Computed values

non-crystalline SiO2 with 4.1 surface OH groups per square nanometer, tricarbonyl(1,3-cyclohexadiene)ruthenium adsorbed on a full inhibitor layer of acetic acid (bound by AcOH + OH* → C2H3O2* + H2O; 3.4 per nm²), 1.45 nm² periodic slab model by transition-state theory on rev-vdW-DF2//r²SCAN+rVV10 (remark: not checked against measurements; one patch of a glass that a learned potential made; the slab has a lower form; with estimated vibrations) -> log10 of the rate constant of molecular desorption in s⁻¹ (150 °C) 11.9
layer of Si adatoms on the (110) surface of W, periodic surface cell of 1.14 square nanometres by rev-vdW-DF2 -> mean formation energy per adsorbate (0.9 per nm², against SiH4(g) and H2(g)) -1.29 eV, mean formation energy per adsorbate (2.6 per nm², against SiH4(g) and H2(g)) -1.36 eV, mean formation energy per adsorbate (5.3 per nm², against SiH4(g) and H2(g)) -1.29 eV, mean formation energy per adsorbate (10.5 per nm², against SiH4(g) and H2(g)) -1.13 eV, mean formation energy per adsorbate (14.1 per nm², against SiH4(g) and H2(g)) -1.02 eV, mean formation energy per adsorbate (16.7 per nm², against SiH4(g) and H2(g)) -0.87 eV
the gas-phase reaction Al(iBu)3 + HF → Al(iBu)2F + isobutane by CCSD(T)//PBE0-D3(BJ) -> reaction enthalpy at 298 K -197.5 kJ/mol
H-passivated Si(100)-2×1 with each dimer atom bonded to one H, reaction MoOCl4 → MoOCl3* + Cl* (opening one of the surface's Si-Si bonds), 1.18 nm² periodic slab model by rev-vdW-DF2//r²SCAN+rVV10 (remark: not checked against measurements; the path was followed in a higher electronic state) -> reaction energy (from the separated reactants to the adsorbed products) -1.12 eV
step in which adsorbed CHCC(C)CHCHC and adsorbed O react to give adsorbed CCHCHC(C)CC and adsorbed OH on Ir(211) by rev-vdW-DF2 (remark: this method missed its lab check) -> activation barrier from the separately adsorbed reactants 1.63 eV
non-crystalline TiO2 with 4.1 surface OH groups per square nanometer, reaction O-H* + HfCl4 → O-HfCl3* + HCl at a full inhibitor layer of pyridine (bound by pyridine + H* → C5H6N*; 1.4 per nm²), 1.46 nm² supercell, gas pressure 10 Pa by transition-state theory on r²SCAN+rVV10 (remark: not checked against measurements; from a constrained structure, not a true saddle; includes a rearrangement of the surface; one patch of a glass that a learned potential made; the reference layer relaxed to a lower form; with estimated vibrations) -> log10 of the net rate per site in s⁻¹, ignoring competing reactions (150 °C) 3.0, log10 of the net rate per site in s⁻¹, ignoring competing reactions (250 °C) 4.1, log10 of the net rate per site in s⁻¹, ignoring competing reactions (350 °C) 4.1
Ni2Si [Pnma], Cl atom occupying a Ni lattice site (Cl_{Ni}), 4c nickel site, first neighbor a silicon atom 2.29 Å away by r²SCAN + defect scattering theory (remark: not checked against measurements) -> residual resistivity in the dilute limit (averaged over directions) 38.8 μΩ cm per at.%, residual resistivity in the dilute limit (along a) 36.2 μΩ cm per at.%, residual resistivity in the dilute limit (along b) 35.9 μΩ cm per at.%, residual resistivity in the dilute limit (along c) 44.5 μΩ cm per at.%
Si3N4 on the polar faces of GaN, mean line of the regular N atoms inside the amorphous Si3N4 in a stack by r²SCAN ΔSCF on HSE06 geometries (remark: one small model of the interface; includes this model's interface dipole) -> core-level N 1s binding energy (from the valence band maximum of GaN, calibrated to one measured line) 395.87 eV
clean (-111)-oriented monoclinic HfO2 surface, C atom (bonded to 3 H and C; one of 2 alike) of intact adsorbed Ru(EtCp)2, adsorbate coverage of 0.76 per nm² by r²SCAN+rVV10 -> bond length C-H 1.09 Å, bond length C-C 1.52 Å, height above the adsorbate-free surface's top heavy atom 3.4 Å
Hf substituting for one Si atom at a depth of 2.6 Å in Si-terminated RhSi(011) (MnP structure), indexed with b < a < c by rev-vdW-DF2 -> height of Hf above the clean surface's top atoms -2.23 Å, displacement of Hf from the lattice site 0.35 Å, distance from Hf to the nearest Rh 2.48 Å, distance from Hf to the nearest Si 2.90 Å, Bader charge of Hf 1.60 e, largest displacement of a host atom 0.57 Å
amorphous In-Zn oxide (In:Zn = 1:1), O atom (bonded to 3 In and 1 Zn; 3.27 Å from the defect) at an O vacancy (charge 0; the missing O was bonded to 1 In and 3 Zn; nearest metals In at 1.5 Å, Zn at 1.7 Å, Zn at 2.4 Å, Zn at 2.4 Å and In at 3.4 Å) by DFT (r2SCAN) (remark: not checked against measurements; a learned potential made the glass; with the core hole its sign may differ) -> initial-state O 1s binding-energy shift (relative to its element's mean in the defect-free film) -0.12 eV, initial-state O 1s binding-energy shift (relative to the same atom without the defect) -0.05 eV
fluorinated α-Al2O3(0001), θ(F) = 15.3 nm⁻², reaction Al* + F* + Si(CH3)3(OCH3)(g) → Al(OCH3)* + SiF(CH3)3(g) at a top Al atom (originally bonded to 3 O and 3 F), in-plane supercell area: 1.37 nm2 by RPBE//r²SCAN+rVV10 (remark: not checked against measurements) -> reaction energy of the ligand's uptake -0.13 eV
WSi2, surface step with line direction [1-11] on the (110) plane, C11b structure, unreconstructed, one layer high, from the vicinal (2 1 -1) surface with terraces 5.9 Å wide, third lowest-energy edge termination in PBEsol at midway chemical potentials, whose least coordinated atom is W with 5 neighbours, with 1 fewer Si atom per period than the crystal and its terraces would have by DFT (PBEsol) (remark: the same calculation in r2SCAN+rVV10 missed its lab check) -> step formation energy per period (chemical potentials midway between the pure elements' limits) 1955 meV, step formation energy per length (chemical potentials midway between the pure elements' limits) 432.6 meV/Å, step formation energy per period (W-rich, at pure W's chemical potential) 1619 meV, step formation energy per period (Si-rich, at pure Si's chemical potential) 2290 meV
cleavage of adsorbed SiH2F into adsorbed SiH2 and one F adatom on the Si-terminated (021) face of TiSi2 in the C49 structure (lattice constants ordered a < c < b) by rev-vdW-DF2 (remark: this method missed its lab check) -> activation barrier from the adsorbed reactant 0.74 eV
H-covered In0.5Ga0.5P(001)-2×2, reaction PH3(g) + H* → PH2* + H2(g) (exchange with a surface group; the molecule's H atom bonds to the surface group's H atom, and the rest of the molecule stays on the surface) at a surface P atom, one H on each dimer, 1.28 nm² cell by RPBE//r²SCAN+rVV10 (remark: not checked against measurements; one random arrangement of the alloy) -> adsorption energy before reaction (negative if bound) 0.11 eV, reaction energy (from the separated reactants to the separated products) 0.72 eV, reaction energy (from the separated reactants to the adsorbed products, before desorption) 0.70 eV, desorption energy of the gaseous product 0.01 eV
wurtzite GaN doped with 8.33% Gd on the cation sites, (0001) film, 0% biaxial strain, one Ga44Gd4N48 SQS by r²SCAN+rVV10 (remark: not checked against measurements) -> longitudinal sound speed along c at open circuit 7.36 km/s
NH3 attack on cluster-modeled low-k organosilicate (Si(CH3)(OH)2-OSiH3) in water with Si-O bond rupture, 3 additional explicit H₂O, etchant at 1 mol L⁻¹, associative reaction path by DLPNO-CCSD(T)/CBS//B3LYP-D4 plus ωB97M-V/SMD solvation (remark: this method missed its lab check; the change with temperature is unreliable) -> log10 of the Eyring rate per bond in s⁻¹ (80 °C, 1 mol/L of etchant) -6.6
surface reaction CH3C(O)2CHC(CH2)O_ads → CH3C(O)2CHC(CH)O_ads + H_ads on single-crystal Ru(10-15) by RPBE//rev-vdW-DF2 (remark: not checked against measurements) -> reaction energy (each species adsorbed separately) 0.32 eV
amorphous InGaZnO_x (In/Ga/Zn molar ratio 2/1/1), Zn atom (bonded to 5 O; 3.57 Å from the defect) at interstitial H (charge -1; as H on metal; nearest metals In at 1.8 Å, In at 2.3 Å, Zn at 2.4 Å, Zn at 3.0 Å and Zn at 3.1 Å) by DFT (r2SCAN) (remark: not checked against measurements; a learned potential made the glass; usually not the lowest form at this charge; without the cell's charged background, about 0.2 eV higher per unit of positive charge; with the core hole its sign may differ) -> initial-state Zn 1s binding-energy shift (relative to its element's mean in the defect-free film) -0.06 eV, initial-state Zn 1s binding-energy shift (relative to the same atom without the defect) 0.04 eV
[Ru(C3H2O4)(H2O)4]⁺ in aqueous solution, octahedral, doublet, ligand bound by 2 carboxyl O; ligand, in any protonation state: malonate by ωB97M-V/SMD//B3LYP-D4 with 12 explicit outer waters -> total intrinsic atomic orbital charge on the outer waters 0.52 e
gaseous Al(N(CH3)2)2(iPr-amd), 10 Pa in 100 Pa of N2, iPr-amd: N,N'-diisopropylacetamidinate by unimolecular rate theory on PBE0-D3(BJ) (remark: the same calculation in ωB97M-V missed its lab check on main-group rates) -> log10 of the total one-step unimolecular decomposition rate in s⁻¹ (100 °C) -13.8, log10 of the total one-step unimolecular decomposition rate in s⁻¹ (200 °C) -7.0, log10 of the total one-step unimolecular decomposition rate in s⁻¹ (300 °C) -3.4, log10 of the total one-step unimolecular decomposition rate in s⁻¹ (400 °C) -1.1, temperature at which the total one-step unimolecular decomposition rate reaches 0.01 s⁻¹ 360 °C
amorphous InGaZnO4, Zn atom (neighbours O at 1.88, 1.90 and 2.02 Å; H at 1.73 Å; nearest metal Zn at 2.71 Å; 1.73 Å from the defect) at interstitial H (charge 0; as H on metal; nearest metals Zn at 1.7 Å, Zn at 1.7 Å, Ga at 3.1 Å, Ga at 3.2 Å and Zn at 3.4 Å) by DFT (r2SCAN) (remark: a learned potential made the glass; the structure isn't a minimum in HSE06; the isotropic part lacks core polarization; this form is never the stable one in HSE06) -> isotropic ⁶⁷Zn hyperfine coupling -34.3 MHz, principal ⁶⁷Zn hyperfine value (smallest in size) -24.1 MHz, principal ⁶⁷Zn hyperfine value (middle in size) -30.3 MHz, principal ⁶⁷Zn hyperfine value (largest in size) -48.3 MHz
SrHfO3 in the perovskite structure with 1 Ga and 1 F substituting for Hf and O, respectively, per 8 f.u., stress-free P1 cell, most stable ordering found, pseudocubic frame with a ≤ b ≤ c, single-domain state at 0 K, strain held fixed by DFT-LDA (remark: the same calculation in r2SCAN+rVV10 missed its lab check) -> lowest principal static permittivity 22.6, middle principal static permittivity 24.6, highest principal static permittivity 30.8
one Mn atom on an ideal, vacancy-free GaSe ML membrane (freestanding) by r²SCAN+rVV10 (remark: not checked against measurements) -> barrier to pass through the sheet from its deepest site 1.18 eV